At the hybrid DFT (HSE06) level, Ir on the B site (Ir_B) in monoclinic Al7BN8 (space group No. 8) (ordered alloy) shows a distance from the Ir atom to its nearest neighbour, N (charge -1) of 2.13 Å, a displacement of the Ir atom from the lattice site (charge -1) of 0.08 Å, a distance from the Ir atom to its nearest neighbour, N (charge -2) of 2.14 Å, a displacement of the Ir atom from the lattice site (charge -2) of 0.37 Å, a distance from the Ir atom to its nearest neighbour, N (charge -3) of 2.19 Å and a displacement of the Ir atom from the lattice site (charge -3) of 0.53 Å.